| Crystal | Symmetry | Method | Energy of formation [eV per atom] |
|---|---|---|---|
| C16H10Se4 | P21/c | r2SCAN+rVV10 | 0.12 |